DFT results

Q: What does r2SCAN-L give for TiW (P42/mmc) (remark: doubtful: it includes the strain energy of another functional's geometry)?
A: The E − E(Fd-3m ordering) is 6.055 meV atom⁻¹.